Computed values

Compound & Space group & Functional & Electronic DOS in a window of about ±0.2 eV centered on the Fermi energy [states/eV per atom] & Mean Fermi velocity ⟨v$_{F}$⟩ [10⁵ m/s] & Voigt–Reuss–Hill shear modulus [GPa] & Modulus of elasticity (Hill average) [GPa] & Elastic modulus C$_{11}$ [GPa] & Elastic modulus C$_{12}$ [GPa] \\
\hline
Heusler YAg$_{2}$In & - & PBEsol & 0.344 & 7.278 & 28.53 & 77.38 & 107.3 & 81.07 \\
TiHfCN & P4/mmm, No. 123 & r2SCAN & 0.277 & 7.121 & 202.6 & 485.9 & 553.6 & 165.2 \\